Calculated properties

Task: estimate the result of a mean-field microkinetic model on optB88-vdW//rev-vdW-DF2 (worse than guessing on published processes) for thermal ALD of Ru on Ru(0001) from Ru(CO)5, then O2, then H2 (doses: 10 Pa for 2 s then 100 Pa for 10 s then 100 Pa for 10 s, with 5 s purges) (remark: this model missed its lab check; the model has no sink for the precursor's carbon, so any that stays limits growth; unlimited, CVD-like growth from an endless supply of gas).
Answer: net Ru growth per cycle (100 °C) 7.7 atoms/nm² and net Ru growth per cycle (200 °C) 4700 atoms/nm²

Task: estimate the r²SCAN+rVV10 result for C2H4 adsorbed on amorphous HfO2 with 6.7 F per nm² (coverage 0.84 per nm², intact) (remark: not checked against measurements; one small patch, and a learned potential made the glass; the surface is metastable, as it has a lower form).
Answer: adsorption energy (negative if bound) -0.66 eV

Q: What does PBEsol on HSE06 geometries give for a Li–Li defect pair (Liᵢ–Li(Ga)) in monoclinic Ga₂O₃ (charge 0, spin 1/2, on the Ga site with 4 O at a mean 1.84 Å, about C1 symmetry, nucleus: Li with 4 O at 1.79 to 2.10 Å, 1 Li at 2.24 Å and 1 Ga at 2.54 Å, part of the defect, 1.9 Å from the atom with the most spin) (remark: a lower, rearranged state exists)?
A: The isotropic ⁷Li hyperfine coupling a is -0.63 MHz, the axial ⁷Li hyperfine coupling b (A∥ = a + 2b) is 2.31 MHz, the quadrupole coupling eQVzz/h of ⁷Li is -0.28 MHz and the net spin on the atom (in its Voronoi cell) is 0.000 electrons.

Task: estimate the r²SCAN+rVV10 result for a Ti atom (in C11H18OTi; bonded to O and 5 C, and to 2 O of the surface) of the adsorbed product of the step O-H* + O-Ti(C5Me5)(OMe)2* → (O)2Ti(C5Me5)(OMe)* + MeOH (earlier: Ti(C5Me5)(OMe)3 binds at O-H and loses OMe as MeOH) on hydroxylated anatase TiO2(001), with 4.7 terminal OH per nm² (coverage 0.78 per nm²) (remark: the real surface's full reconstruction is left out; the product may have lower forms).
Answer: bond length Ti-O 1.77 Å, shortest bond length Ti-C 2.33 Å, longest bond length Ti-C 2.45 Å, bond length Ti-O (to the surface) 1.91 Å and height above the adsorbate-free surface's top heavy atom 1.1 Å

Q: What does ωB97M-V/SMD//B3LYP-D4 give for the TS2 structure on the Si–Ge cleavage pathway of Si(OH)₃-Ge(GeH₃)₃ (a molecular model of SiGe) reacting with HF in water (3 further explicit waters, etchant at 1 mol/L, associative path; at this point: Si-Ge breaks)?
A: The Si-Ge Wiberg bond order (bond to the leaving group) is 0.36, the intrinsic atomic orbital charge on the central Si is 1.86 e and the intrinsic atomic orbital charge on the leaving Ge is -0.42 e.

Q: What does transition-state theory on RPBE//r²SCAN+rVV10 give for the etch step (*O)2SiF2 + CF3(g) → (*O)SiF2(CF3) + *O• (CF3• breaking the Si-O back bond, from the Si side) on SiO₂(0001) (α-quartz) bearing 9.7 F nm⁻² (cell area 1.44 nm²) (remark: r2SCAN+rVV10 missed its lab check on barriers; semilocal DFT tends to lower or remove radicals' barriers)?
A: The log10 of the rate of crossing the barrier in s⁻¹ (from the gas at 1 Torr, per free site, 25 °C) is -48.6, the log10 of the rate of crossing the barrier in s⁻¹ (from the gas at 1 Torr, per free site, 250 °C) is -27.2 and the log10 of the rate of crossing the barrier in s⁻¹ (from the gas at 1 Torr, per free site, 600 °C) is -15.5.

Task: estimate the r²SCAN on HSE06 geometries result for a vacancy–B defect pair (V(O)–B(Mg)) in rock salt MgO (charge 0, spin 1/2, about Cs symmetry, nucleus: B with 2 O at 1.50 Å and 3 Mg at 2.48 to 2.51 Å, part of the defect and with the most spin).
Answer: quadrupole coupling eQVzz/h of ¹¹B -1.61 MHz and net spin on the atom (in its Voronoi cell) 0.495 electrons

Task: estimate the r²SCAN with HSE06 band edges + a polaron self-interaction correction result for Sc replacing Zr (Sc(Zr)) in HfZrO₄ (No. 2) (ordered alloy) (remark: less sure for a partly filled d or f shell; a charge may not be stable; the host's gap may be too narrow; this method missed its lab check).
Answer: transition level above valence band (+1/0) 0.81 eV, transition level below conduction band (+1/0) 4.57 eV, transition level above valence band (0/-1) 0.84 eV and transition level below conduction band (0/-1) 4.54 eV

Task: estimate the r²SCAN+rVV10 result for a parallel bilayer of Sb2Te3 with its upper layer shifted 5/6 of the cell's long diagonal from AbCaB BcAbC stacking (sites lettered from the bottom, anions in capitals, AbCaB CaBcA is at 1/3) (remark: not checked against measurements).
Answer: energy relative to AbCaB CaBcA stacking 92.96 meV per unit cell and interlayer spacing between the facing atomic planes 3.628 Å

Task: estimate the HSE06 on r²SCAN+rVV10 geometries result for polar orthorhombic (Pca21) Hf0.5Zr0.5O2 with Ti on 12.5% of the cation sites ((001) film at -2% biaxial strain, one quasi-random Hf14Zr14Ti4O64 cell, uniform polarization reversal with oxygen crossing the cation planes, through Pbcm) (remark: not checked against measurements).
Answer: switching barrier 122.2 meV per formula unit

Q: What does HSE06-D3(BJ)//r²SCAN+rVV10 with a CCSD(T) cluster correction give for the reaction Si-H* + SiH2(NMe2)2 → Si-SiH2(NMe2)* + HNMe2 (ligand exchange on a hydrogen-ended surface) on H-terminated Si(100)-(2×1) with one H per dimer atom (simulation cell of area 1.18 nm²) (remark: not checked against measurements; a higher saddle may lie on the way; includes a rearrangement after desorption)?
A: The overall barrier (largest rise from any state to a later one, desorption included) is 1.11 eV.

Q: What does HISS give for interstitial H near the interface of HfO2/SiO2 on Si0.5Ge0.5(001) strained to Si (1.3 Å into the amorphous SiO2 from interface 1, the upper (001) face of Si0.5Ge0.5 against SiO2, bonded to 1 Si at charge +1, bonded to 1 Si at charge -1, Fermi level at the VBM of Si0.5Ge0.5, against H2 molecules) (remark: one site in one model; not checked against measurements)?
A: The formation energy (charge -1) is 0.93 eV.